Computed values

Calculations on HfMoO4 [Cmmm] with r2SCAN0 (remark: the magnetic order is undecided) yield a magnetic moment of 0.33 Bohr magnetons per atom. With r²SCAN, we obtain for antiperovskite Ca₃TlN a magnetic moment of 0.00 Bohr magnetons per atom. With r2SCAN+rVV10, we obtain for orthorhombic AgMg₂AlSe₄ [Pmn2₁] a magnetic moment of 0.00 Bohr magnetons per atom. With r2SCAN+rVV10, we obtain for triclinic In₂GeBi₂ [P-1] a magnetic moment of 0.00 Bohr magnetons per atom. With r²SCAN, we obtain for orthorhombic HfVMo [Imma] a magnetic moment of 0.00 Bohr magnetons per atom. Calculations on tetragonal LaZn₃Ga [I4mm] with r²SCAN yield a magnetic moment of 0.00 Bohr magnetons per atom. With r2SCAN+rVV10, we obtain for tetragonal Ba₄BiAsO [I4mm] a magnetic moment of 0.00 Bohr magnetons per atom. With r²SCAN, we obtain for tetragonal ThCu₂Ge₂ [I4/mmm] a magnetic moment of 0.00 Bohr magnetons per atom.